r2SCAN+rVV10 predicts that monoclinic (P21/c) HfO2 with Sn on 12.5% of the cation sites (stress-free, one quasi-random Hf28Sn4O64 cell) has an effective coordination number of Sn of 6.5, a mean bond length of Sn of 2.111 Å, an effective coordination number of Hf of 6.7, a mean bond length of Hf of 2.125 Å, an effective coordination number of O of 3.4 and a mean bond length of O of 2.125 Å.